Formula & Space group & Case & Method & Remark & Quadrupole coupling eQVzz/h of ¹¹⁵In [MHz] & Net spin on the atom (in its Voronoi cell) [electrons] \\
\hline
cubic In2O3 & - & defect pair of a native oxygen interstitial and a gallium-on-indium substitution, charge +1, spin 1/2, on the In site with 6 O at a mean 2.19 Å, about C1 symmetry, nucleus: In with 6 O at 2.13 to 2.24 Å, 4.7 Å from the atom with the most spin & PBEsol on HSE06 geometries & - & -86.8 & 0.002 \\
InGaZnO4 & P2/m & vacancy of O next to a vacancy of O, Ga and Zn ordered in rows, charge +1, spin 1/2, on the O site with 3 In and 1 Zn at a mean 2.12 Å and the O site with 3 In and 1 Zn at a mean 2.12 Å, about C2h symmetry, nucleus: In with 4 O at 2.17 to 2.26 Å, 3.3 Å from the atom with the most spin, mean of 2 alike & PBEsol on HSE06 geometries & this charge is never the stable one & 228 & 0.066 \\